Computed values

When CH2CH adsorbed on Al/Sc-terminated Al3Sc(111) is calculated with rev-vdW-DF2, the minimum bond length from adsorbed-species carbon to surface aluminum is 2.00 Å, the minimum bond length from adsorbed-species carbon to surface scandium is 2.25 Å, the maximum C–H bond distance in the adsorbate is 1.12 Å and the C–C bond length in the adsorbate is 1.55 Å. We ran rev-vdW-DF2 on CH2C(CH2)NH2 adsorbed on Al-terminated θ-CuAl2(001) and found that its minimum bond length from adsorbed-species carbon to surface aluminum is 2.13 Å, its C–C bond length in the adsorbate is 1.44 Å and its C–N bond length in the adsorbate is 1.35 Å.